DFT results

According to r²SCAN, InPdZr in Cmcm, no. 63 has a volume of 19.4 Å³ per atom.